DFT results

Ta₄CoSi (space group I422); PBEsol+DMFT; largest long-lived d-shell local moment in the paramagnetic state: 0.154 μB; largest unscreened (instantaneous) d-shell local moment: 1.469 μB; quasi-particle mass in units of the bare band mass: 1.068
ZrNi4Sn (space group F-43m); PBEsol+DMFT; largest long-lived d-shell local moment in the paramagnetic state: 0.112 μB; largest unscreened (instantaneous) d-shell local moment: 1.020 μB; quasi-particle mass in units of the bare band mass: 1.437
Ru3PtNi2 (space group P3m1); PBEsol+DMFT; largest long-lived d-shell local moment in the paramagnetic state: 0.382 μB; largest unscreened (instantaneous) d-shell local moment: 1.585 μB; quasi-particle mass in units of the bare band mass: 1.747
Ta5Fe (space group P4/mmm); PBEsol+DMFT; largest long-lived d-shell local moment in the paramagnetic state: 0.453 μB; largest unscreened (instantaneous) d-shell local moment: 1.827 μB; quasi-particle mass in units of the bare band mass: 1.197
MoPt (space group P6̄m2); PBEsol+DMFT; largest long-lived d-shell local moment in the paramagnetic state: 0.115 μB; largest unscreened (instantaneous) d-shell local moment: 1.786 μB; quasi-particle mass in units of the bare band mass: 1.090
HfTi₄S₃Se₇ (space group P3m1); PBEsol+DMFT; largest long-lived d-shell local moment in the paramagnetic state: 0.056 μB; largest unscreened (instantaneous) d-shell local moment: 1.468 μB; quasi-particle mass in units of the bare band mass: 1.085
Y₃TiB₈ (space group P6/mmm); PBEsol+DMFT; largest long-lived d-shell local moment in the paramagnetic state: 0.132 μB; largest unscreened (instantaneous) d-shell local moment: 1.536 μB; quasi-particle mass in units of the bare band mass: 1.051
NiZrF₆ (space group Fm3̄m), +1.5% biaxial strain in the (001) plane, other dimensions held; PBEsol+DMFT; largest long-lived d-shell local moment in the paramagnetic state: 1.938 μB; largest unscreened (instantaneous) d-shell local moment: 1.954 μB
Pt₂Cu₅Ni (space group I4/mmm); PBEsol+DMFT; largest long-lived d-shell local moment in the paramagnetic state: 0.435 μB; largest unscreened (instantaneous) d-shell local moment: 1.025 μB; quasi-particle mass in units of the bare band mass: 1.524
BaPdSb₂ (space group Cmcm); PBEsol+DMFT; largest long-lived d-shell local moment in the paramagnetic state: 0.009 μB; largest unscreened (instantaneous) d-shell local moment: 0.674 μB; quasi-particle mass in units of the bare band mass: 1.007
Hf₃TiCN₃ (space group Amm2); PBEsol+DMFT; largest long-lived d-shell local moment in the paramagnetic state: 0.123 μB; largest unscreened (instantaneous) d-shell local moment: 1.453 μB; quasi-particle mass in units of the bare band mass: 1.107
manganese gallium nitride (space group P4̄m2), on the lattice of Mn3AgN; PBEsol+DMFT; largest long-lived d-shell local moment in the paramagnetic state: 2.296 μB; largest unscreened (instantaneous) d-shell local moment: 2.874 μB
MnFe₂Si₃ (space group Cmmm), on the lattice of MnFe2Ge3; PBEsol+DMFT; largest long-lived d-shell local moment in the paramagnetic state: 2.249 μB; largest unscreened (instantaneous) d-shell local moment: 2.747 μB
barium nickelate (space group P6₃mc); PBEsol+DMFT; largest long-lived d-shell local moment in the paramagnetic state: 0.000 μB; largest unscreened (instantaneous) d-shell local moment: 1.181 μB
YNi₂GeP (space group I4mm); PBEsol+DMFT; largest long-lived d-shell local moment in the paramagnetic state: 0.039 μB; largest unscreened (instantaneous) d-shell local moment: 0.972 μB; quasi-particle mass in units of the bare band mass: 1.160
TaNb₂Au₆ (space group R3̄m), at 2 GPa; PBEsol+DMFT; largest long-lived d-shell local moment in the paramagnetic state: 0.098 μB; largest unscreened (instantaneous) d-shell local moment: 1.762 μB; quasi-particle mass in units of the bare band mass: 1.079
LaCo2B2 (space group I4/mmm), -2% biaxial strain in the (001) plane; PBEsol+DMFT; largest long-lived d-shell local moment in the paramagnetic state: 0.074 μB; largest unscreened (instantaneous) d-shell local moment: 1.413 μB; quasi-particle mass in units of the bare band mass: 1.155
WRu₃Ga₂ (space group P4/mmm); PBEsol+DMFT; largest long-lived d-shell local moment in the paramagnetic state: 0.077 μB; largest unscreened (instantaneous) d-shell local moment: 1.497 μB; quasi-particle mass in units of the bare band mass: 1.100
WRu₂Zn (space group Fm3̄m), at 7.5 GPa; PBEsol+DMFT; largest long-lived d-shell local moment in the paramagnetic state: 0.019 μB; largest unscreened (instantaneous) d-shell local moment: 1.455 μB; quasi-particle mass in units of the bare band mass: 1.063
MnFeIn2 (space group P4/mmm); PBEsol+DMFT; largest long-lived d-shell local moment in the paramagnetic state: 3.214 μB; largest unscreened (instantaneous) d-shell local moment: 3.423 μB
TaAgPd (space group Ama2); PBEsol+DMFT; largest long-lived d-shell local moment in the paramagnetic state: 0.013 μB; largest unscreened (instantaneous) d-shell local moment: 0.796 μB; quasi-particle mass in units of the bare band mass: 1.008
Mn₂ZnGaGe₂ (space group Cmcm); PBEsol+DMFT; largest long-lived d-shell local moment in the paramagnetic state: 2.314 μB; largest unscreened (instantaneous) d-shell local moment: 2.818 μB
L12 MnNi₃ (space group Pm3̄m), -0.8% biaxial strain in the (001) plane; PBEsol+DMFT; largest long-lived d-shell local moment in the paramagnetic state: 3.418 μB; largest unscreened (instantaneous) d-shell local moment: 3.604 μB
VAg4 (space group C2/m); PBEsol+DMFT; largest long-lived d-shell local moment in the paramagnetic state: 3.306 μB; largest unscreened (instantaneous) d-shell local moment: 3.496 μB